## the second transition state in the aqueous cleavage of the Si-C bond of Si(OH)3-CH2SiH3 (a cluster model of SiC or SiCO) by HF, 3 further explicit waters, etchant at 1 mol/L, dissociative path; at this point: Si-C breaks and H transfer
ωB97M-V/SMD//B3LYP-D4 results
Si-C Wiberg bond order (bond to the leaving group): 0.05
intrinsic atomic orbital charge on the central Si: 1.95 e
intrinsic atomic orbital charge on the leaving C: -0.90 e

## second transition state in the aqueous cleavage of the Si-C bond of Si(OSiH3)(OH)2-CH3 (a cluster model of a low-k organosilicate) by F⁻, 3 further explicit waters, etchant at 1 mol/L, associative path; at this point: Si-C breaks and H transfer
ωB97M-V/SMD//B3LYP-D4 results
Si-C Wiberg bond order (bond to the leaving group): 0.21
intrinsic atomic orbital charge on the central Si: 1.92 e
intrinsic atomic orbital charge on the leaving C: -1.00 e

## first intermediate in the aqueous cleavage of the Si-C bond of Si(NH2)3-CH2SiH3 (a cluster model of SiCN) by water, 3 further explicit waters, in pure water, associative path; at this point: adduct
ωB97M-V/SMD//B3LYP-D4 results
Si-C Wiberg bond order (bond to the leaving group): 0.76
intrinsic atomic orbital charge on the central Si: 1.66 e
intrinsic atomic orbital charge on the leaving C: -1.09 e
Si-O Wiberg bond order (new bond): 0.58

## Si(OH)3-CH2OH in an aqueous medium, before any attack on the bond shown by the dash
ωB97M-V/SMD//B3LYP-D4 results
Si-C Wiberg bond order (bond to the leaving group): 0.75
intrinsic atomic orbital charge on the central Si: 1.87 e
intrinsic atomic orbital charge on the leaving C: -0.49 e
HOMO energy: -10.588 eV
LUMO energy (may be a diffuse state): 0.707 eV

## the intermediate in the aqueous cleavage of the Si-C bond of SiF3-CH2SiH3 (a cluster model of SiC or SiCO) by OH⁻, 3 further explicit waters, etchant at 1 mol/L, associative path; at this point: adduct
ωB97M-V/SMD//B3LYP-D4 results
Si-C Wiberg bond order (bond to the leaving group): 0.74
intrinsic atomic orbital charge on the central Si: 1.91 e
intrinsic atomic orbital charge on the leaving C: -1.13 e
Si-O Wiberg bond order (new bond): 0.68

## TS3 for Si–C bond cleavage in Si(NH2)3-CH2SiH3 (SiCN cluster model) by aqueous HF2⁻, 3 further explicit waters, etchant at 1 mol/L, associative path; at this point: Si-C breaks and H transfer
ωB97M-V/SMD//B3LYP-D4 results
Si-C Wiberg bond order (bond to the leaving group): 0.12
intrinsic atomic orbital charge on the central Si: 1.82 e
intrinsic atomic orbital charge on the leaving C: -1.23 e

## the first transition state in the aqueous cleavage of the Si-C bond of Si(OSiH3)(OH)2-CH3 (a cluster model of a low-k organosilicate) by OH⁻, 3 further explicit waters, etchant at 1 mol/L, associative path; at this point: Si-O forms and H transfer
ωB97M-V/SMD//B3LYP-D4 results
Si-C Wiberg bond order (bond to the leaving group): 0.78
intrinsic atomic orbital charge on the central Si: 1.79 e
intrinsic atomic orbital charge on the leaving C: -0.93 e
Si-O Wiberg bond order (forming bond): 0.21

## intermediate in the aqueous cleavage of the Si-C bond of Si(OH)3-CH2SiH3 (a cluster model of SiC or SiCO) by water (helped by NH3), 3 further explicit waters, etchant at 1 mol/L, associative path; at this point: adduct
ωB97M-V/SMD//B3LYP-D4 results
Si-C Wiberg bond order (bond to the leaving group): 0.73
intrinsic atomic orbital charge on the central Si: 1.76 e
intrinsic atomic orbital charge on the leaving C: -1.11 e

## aqueous Si(CH2SiH3)(OH)2-CH2SiH3, before any attack on the bond shown by the dash
ωB97M-V/SMD//B3LYP-D4 results
Si-C Wiberg bond order (bond to the leaving group): 0.80
intrinsic atomic orbital charge on the central Si: 1.73 e
intrinsic atomic orbital charge on the leaving C: -1.12 e
HOMO energy: -10.302 eV
LUMO energy (may be a diffuse state): 0.844 eV

## intermediate in the aqueous oxidation of the Si-C bond of Si(OH)3-CH2SiH3 (a cluster model of SiC or SiCO) by HO2⁻, 3 further explicit waters, etchant at 1 mol/L, multistep oxidation; at this point: adduct
ωB97M-V/SMD//B3LYP-D4 results
Si-C Wiberg bond order (bond to the leaving group): 0.72
intrinsic atomic orbital charge on the central Si: 1.76 e
intrinsic atomic orbital charge on the leaving C: -1.11 e

## first transition state in the aqueous cleavage of the Si-C bond of Si(OH)3-CH3 (a cluster model of a low-k organosilicate) by water (helped by ethylenediamine), 3 further explicit waters, etchant at 1 mol/L, associative path; at this point: Si-O forms and H transfer
ωB97M-V/SMD//B3LYP-D4 results
Si-C Wiberg bond order (bond to the leaving group): 0.77
intrinsic atomic orbital charge on the central Si: 1.77 e
intrinsic atomic orbital charge on the leaving C: -0.92 e
Si-O Wiberg bond order (forming bond): 0.33